DFT results

ordered ScSb<sub>0.5</sub>P<sub>0.5</sub> in No. 194 | r2SCAN meta-GGA | ab-plane electron-phonon resistivity at 300 K: 21.64 μΩ cm | e-ph resistivity at 300 K (I ∥ c): 44.77 μΩ cm | electron-phonon coupling parameter: 0.171 | 300 K electron mean free path: 13.19 nm
Al<sub>3</sub>Ga<sub>2</sub>InSb<sub>6</sub> in No. 156, at 1 GPa | HSE06 hybrid DFT | volumetric change: -1.799 %
InPb<sub>3</sub>O in No. 221 | WC | DOS within ~0.2 eV of E<sub>F</sub>: 0.331 states/eV per atom
MgBe<sub>3</sub>SeTe<sub>3</sub> in No. 160 | TM | E<sub>f</sub>: -0.46 eV atom⁻¹